DFT results

| Crystal | Case | Method | Remark | Result |
|---|---|---|---|---|
| the reaction cyclo[SiSiSi]* → SiSiSi* on Mo(321) | - | harmonic transition-state theory on rev-vdW-DF2 | this method missed its lab check on barriers; an adsorbate's atoms are at most weakly bonded to each other; the saddle has no imaginary mode on a rigid slab | 200 °C forward rate constant, log10(k/s⁻¹) 11.5; 300 °C forward rate constant, log10(k/s⁻¹) 11.7; 400 °C forward rate constant, log10(k/s⁻¹) 11.8; log10 of the reverse rate coefficient in s⁻¹ at 300 °C -1.5 |
| CH2C(O)CHCHCHC* + O* -> CH2C(O)CCHCHC* + OH* on Rh (211) | - | harmonic transition-state theory on rev-vdW-DF2 | this method missed its lab check on barriers | common logarithm of the rate constant of the forward reaction in s⁻¹ per site, at 200 °C and unit coverages 2.3; common logarithm of the rate constant of the forward reaction in s⁻¹ per site, at 300 °C and unit coverages 4.1; common logarithm of the rate constant of the forward reaction in s⁻¹ per site, at 400 °C and unit coverages 5.4; log10 of the reverse reaction rate per site in s⁻¹ at unit coverages and 300 °C 0.9 |
| CHCHC(CC)CHCHCC* + O* -> CCHC(CC)CHCHCC* + OH* on Ru (0001) | - | harmonic transition-state theory on r2SCAN+rVV10//rev-vdW-DF2 | the same calculation in rev-vdW-DF2 missed its lab check on barriers | common logarithm of the rate constant of the forward reaction in s⁻¹ per site, at 200 °C and unit coverages -1.5; common logarithm of the rate constant of the forward reaction in s⁻¹ per site, at 300 °C and unit coverages 1.1; common logarithm of the rate constant of the forward reaction in s⁻¹ per site, at 400 °C and unit coverages 2.9; log10 of the reverse reaction rate per site in s⁻¹ at unit coverages and 300 °C 4.5 |
| PH3_ads → PH2_ads + H_ads step on the Ru/Si-terminated surface of CsCl-type RuSi(110) | - | harmonic transition-state theory on optB88-vdW//rev-vdW-DF2 | the same calculation in rev-vdW-DF2 missed its lab check on barriers; the saddle is mainly another motion than the bond's breaking | 200 °C forward rate constant, log10(k/s⁻¹) 8.4; 300 °C forward rate constant, log10(k/s⁻¹) 9.0; 400 °C forward rate constant, log10(k/s⁻¹) 9.4; log10 of the reverse reaction rate per site in s⁻¹ at unit coverages and 300 °C 8.5; log10 of the reactive sticking probability at 300 °C 0.0 |
| the reaction SiHCl3* → SiCl3* + H* on Si-terminated C54-TiSi2(111) | - | harmonic transition-state theory on RPBE//rev-vdW-DF2 | an adsorbed state has a lower form, perhaps behind a barrier; a pose with a barely broken bond is lower; an earlier saddle may be higher; only an estimate, as no saddle converged; the reactant is unbound in this method, so this means little | 200 °C forward rate constant, log10(k/s⁻¹) 9.7; 300 °C forward rate constant, log10(k/s⁻¹) 10.0; 400 °C forward rate constant, log10(k/s⁻¹) 10.3 |
| reaction Mo(CH3NCH2)(N(CH3)2)* → Mo(N(CH3)2)* + CH3NCH2* on Si-terminated hexagonal MoSi2(10-11) | - | harmonic transition-state theory on r2SCAN+rVV10//rev-vdW-DF2 | the same calculation in rev-vdW-DF2 missed its lab check on barriers; only an estimate, as no saddle converged | 200 °C forward rate constant, log10(k/s⁻¹) 11.4; 300 °C forward rate constant, log10(k/s⁻¹) 11.6; 400 °C forward rate constant, log10(k/s⁻¹) 11.7; log10 of the reverse reaction rate per site in s⁻¹ at unit coverages and 300 °C 7.4 |
| decomposition AlCl2F* → AlClF* + Cl* over Al-terminated γ-TiAl(110) | - | harmonic transition-state theory on r2SCAN+rVV10//rev-vdW-DF2 | the same calculation in rev-vdW-DF2 missed its lab check on barriers; the slab's lower magnetic state isn't used | 200 °C forward rate constant, log10(k/s⁻¹) 8.7; 300 °C forward rate constant, log10(k/s⁻¹) 9.5; 400 °C forward rate constant, log10(k/s⁻¹) 10.0; log10 of the reverse reaction rate per site in s⁻¹ at unit coverages and 300 °C 11.8; log10 of the reactive sticking probability at 300 °C 0.0 |
| elementary step IrF6* + * → IrF5* + F* on Ir(211) | - | harmonic transition-state theory on rev-vdW-DF2 | this method missed its lab check on barriers | 200 °C forward rate constant, log10(k/s⁻¹) 12.4; 300 °C forward rate constant, log10(k/s⁻¹) 12.4; 400 °C forward rate constant, log10(k/s⁻¹) 12.4; log10 of the reverse reaction rate per site in s⁻¹ at unit coverages and 300 °C -1.5; log10 of the reactive sticking probability at 300 °C 0.0 |
| the reaction AlHI2* → AlHI* + I* on Al/Rh-terminated RhAl(110) | - | harmonic transition-state theory on rev-vdW-DF2 | this method missed its lab check on barriers; a bond is so stretched that an adsorbate may be little more than its pieces | 200 °C forward rate constant, log10(k/s⁻¹) 11.0; 300 °C forward rate constant, log10(k/s⁻¹) 11.2; 400 °C forward rate constant, log10(k/s⁻¹) 11.3; log10 of the reverse reaction rate per site in s⁻¹ at unit coverages and 300 °C 7.5 |
| the reaction TaF5* + SiCl3* → TaF4* + SiCl3F* on Si-terminated TaSi2(10-12) | - | harmonic transition-state theory on rev-vdW-DF2 | this method missed its lab check on barriers; further bonds break past the saddle | common logarithm of the rate constant of the forward reaction in s⁻¹ per site, at 200 °C and unit coverages 2.1; common logarithm of the rate constant of the forward reaction in s⁻¹ per site, at 300 °C and unit coverages 3.8; common logarithm of the rate constant of the forward reaction in s⁻¹ per site, at 400 °C and unit coverages 5.0; log10 of the reverse reaction rate per site in s⁻¹ at unit coverages and 300 °C 5.0 |
| reaction AlCl* → Al* + Cl* on Al/Ni-terminated NiAl(110) precovered with 10.7 O per nm² | surface cell area 0.94 nm² | harmonic transition-state theory on optB88-vdW//rev-vdW-DF2 | the same calculation in rev-vdW-DF2 missed its lab check on clean surfaces' barriers; the surface itself rearranges; only an estimate, as no saddle converged | 200 °C forward rate constant, log10(k/s⁻¹) -3.6; 300 °C forward rate constant, log10(k/s⁻¹) -0.7; 400 °C forward rate constant, log10(k/s⁻¹) 1.3; log10 of the reverse reaction rate per site in s⁻¹ at unit coverages and 300 °C 13.1 |
| SiClI3* → SiClI2* + I* on the Si-terminated Mo3Si(110) surface | - | harmonic transition-state theory on RPBE//rev-vdW-DF2 | the barrier may be too low, as DFT didn't follow the whole path | 200 °C forward rate constant, log10(k/s⁻¹) 10.5; 300 °C forward rate constant, log10(k/s⁻¹) 10.9; 400 °C forward rate constant, log10(k/s⁻¹) 11.1; log10 of the reverse reaction rate per site in s⁻¹ at unit coverages and 300 °C 4.6; log10 of the reactive sticking probability at 300 °C -0.2 |